Calculated properties

Formula, Space group, System, Functional, Remark, Result
molybdenum, Im-3m, "cleavage through a sheet of Ca on Mo sites in the (100) plane, calcium sheet concentration 2.52/nm², equivalent to 1 in every 4 primitive planar cells, neutral supercell, split at an interlayer distance of 1.58 Å", r²SCAN, r2SCAN probably overstates the clean faces' magnetism, largest local moment μ_max for a cleavage gap opened by 2.2 Å without relaxation 1.01 μ_B; maximum atomic moment m_max in the large-separation limit of rigid cleavage 1.27 μ_B
Co, Fm-3m, "free-standing 2.94 nm thick (100) film, 17 atomic layers", RPBE on rescaled PBEsol geometries, a lower magnetic state may have been missed, max. site magnetic moment 1.87 μ_B; lowest site magnetic moment (largest moment taken as positive) 1.69 μ_B; net magnetic moment per 17-atom cell (sum of atomic moments) 29.24 μ_B
titanium disilicide, Fddd, "free-standing 0.43 nm diameter [001] nanowire, a shortest and c longest, Ti3Si6 per period, 9 atoms in total", PBEsol on rescaled r2SCAN geometries, partly reconstructed from the ideal cut, max. site magnetic moment 0.62 μ_B; lowest site magnetic moment (largest moment taken as positive) -0.01 μ_B; net magnetic moment per 9-atom cell (sum of atomic moments) 1.19 μ_B
elemental rhodium, Fm-3m, "cleavage through a sheet of Ni on Rh sites in the (111) plane, nickel sheet concentration 4.0/nm², equivalent to 1 in every 4 primitive planar cells, neutral supercell, split at an interlayer distance of 2.19 Å", r²SCAN, r2SCAN probably overstates the clean faces' magnetism, maximum atomic moment m_max in the large-separation limit of rigid cleavage 1.14 μ_B